With LAK on r2SCAN geometries, we obtain for an In atom (bonded to 4 O; 3.79 Å from the defect) at interstitial H (charge -1; as H on metal; nearest metals Zn at 1.6 Å, In at 2.1 Å, In at 2.6 Å, In at 3.0 Å and In at 3.4 Å) in amorphous In-Ga-Zn oxide (In:Ga:Zn = 2:1:2) (remark: such values missed their lab check, which had only other elements; a learned potential made the glass; usually not the lowest form at this charge) a QCC C_Q for In-115 of 209 MHz.
With r²SCAN, we obtain for an In atom (bonded to 5 O; 2.80 Å from the defect) at two interstitial H from a split H2 (charge 0; as one H on metal and a hydroxyl; the metals nearest to either H are Zn at 1.7 Å, In at 2.1 Å, In at 2.6 Å, In at 2.8 Å and In at 2.9 Å) in amorphous In-Zn oxide (In:Zn = 2:1) (remark: such values missed their lab check, which had only other elements; a learned potential made the glass) a QCC C_Q for In-115 of 162 MHz and an electric field gradient asymmetry parameter of 0.76.
With r²SCAN, we obtain for an In atom (bonded to 5 O; to 6 O without the defect; 2.37 Å from the defect) at an O vacancy (charge +2; the missing O was bonded to 4 In; nearest metals In at 2.2 Å, In at 2.4 Å, In at 2.6 Å, In at 2.7 Å and In at 3.5 Å) in amorphous In-Ga oxide (In:Ga = 2:1) (remark: such values missed their lab check, which had only other elements; a learned potential made the glass) a QCC C_Q for In-115 of 309 MHz and an electric field gradient asymmetry parameter of 0.34.
With HSE06 on r2SCAN geometries, we obtain for an In atom (bonded to 6 O at 2.09 to 2.57 Å) in amorphous In-Ga-Zn oxide (In:Ga:Zn = 3:2:1) (defect-free, quenched sample 8) (remark: such values missed their lab check, which had only other elements; a learned potential made the glass) a QCC C_Q for In-115 of -207 MHz.
Calculations on an In atom (bonded to 6 O; 2.80 Å from the defect) at interstitial H (charge -1; as a hydroxyl; nearest metals In at 2.6 Å, In at 2.7 Å, In at 2.7 Å, In at 2.8 Å and In at 2.9 Å) in amorphous 2:3:1 indium-gallium-zinc oxide with HSE06 on r2SCAN geometries (remark: such values missed their lab check, which had only other elements; a learned potential made the glass; it may ionize in a larger cell; metals trap two of the electrons, and in HSE06 such forms are almost never as stable as charge +1; includes a lasting rearrangement of the glass) yield a QCC C_Q for In-115 of 143 MHz.
With HSE06 on r2SCAN geometries, we obtain for an In atom (bonded to 6 O at 2.11 to 2.41 Å) in amorphous In-Ga oxide (In:Ga = 1:2) (defect-free, quenched sample 7) (remark: such values missed their lab check, which had only other elements; a learned potential made the glass; the sign means little, as η is near 1) a QCC C_Q for In-115 of -146 MHz.
With HSE06 on r2SCAN geometries, we obtain for an In atom (bonded to 6 O; 3.29 Å from the defect) at interstitial H (charge +1; as a hydroxyl; nearest metals Ga at 2.3 Å, Ga at 2.5 Å, Ga at 2.6 Å, Ga at 2.7 Å and Ga at 2.9 Å) in non-crystalline In-Ga oxide of metal composition In:Ga = 1:5 (remark: such values missed their lab check, which had only other elements; a learned potential made the glass) a QCC C_Q for In-115 of 225 MHz.
Calculations on an In atom (bonded to 5 O; 2.80 Å from the defect) at interstitial H (charge -1; as H on metal; nearest metals In at 1.7 Å, Ga at 2.7 Å, In at 2.8 Å, Ga at 2.8 Å and Ga at 3.4 Å) in non-crystalline In-Ga oxide of metal composition In:Ga = 1:1 with r²SCAN (remark: such values missed their lab check, which had only other elements; a learned potential made the glass; usually not the lowest form at this charge) yield a QCC C_Q for In-115 of 161 MHz and an electric field gradient asymmetry parameter of 0.81.
With r²SCAN, we obtain for an In atom (bonded to 6 O at 2.10 to 2.27 Å) in non-crystalline In-Ga oxide of metal composition In:Ga = 3:1 (non-defective cell, melt-quench realization 7) (remark: such values missed their lab check, which had only other elements; a learned potential made the glass; the sign means little, as η is near 1) a QCC C_Q for In-115 of -169 MHz and an electric field gradient asymmetry parameter of 0.93.
With r²SCAN, we obtain for an In atom (bonded to 5 O at 2.03 to 2.36 Å) in amorphous 4:1:1 indium-gallium-zinc oxide (non-defective cell, melt-quench realization 6) (remark: such values missed their lab check, which had only other elements; a learned potential made the glass) a QCC C_Q for In-115 of 279 MHz and an electric field gradient asymmetry parameter of 0.78.
Calculations on an In atom (bonded to 5 O; to 6 O without the defect; 2.96 Å from the defect) at interstitial H (charge -1; as a hydroxyl; nearest metals In at 2.3 Å, Zn at 2.4 Å, In at 2.5 Å, In at 2.7 Å and In at 2.9 Å) in amorphous 10:1:1 indium-gallium-zinc oxide with r²SCAN (remark: such values missed their lab check, which had only other elements; a learned potential made the glass; it may ionize in a larger cell; metals trap two of the electrons, and in HSE06 such forms are almost never as stable as charge +1; includes a lasting rearrangement of the glass) yield a QCC C_Q for In-115 of 136 MHz and an electric field gradient asymmetry parameter of 0.77.
Calculations on an In atom (bonded to 5 O; 2.78 Å from the defect) at an O vacancy (charge +2; the missing O was bonded to 3 In and 1 Zn; nearest metals Zn at 2.1 Å, In at 2.5 Å, In at 2.6 Å, In at 2.8 Å and Zn at 3.1 Å) in amorphous 5:1:3 indium-gallium-zinc oxide with LAK on r2SCAN geometries (remark: such values missed their lab check, which had only other elements; a learned potential made the glass; includes a lasting rearrangement of the glass) yield a QCC C_Q for In-115 of -132 MHz.